Sc₃ZrSb₄ (Cmmm), (110) surface plane, terminated by a half-occupied layer of Sc over 2 Sb by r²SCAN+rVV10 → change in distance of the outermost Sc atoms from the slab midplane on relaxation -0.64 angstrom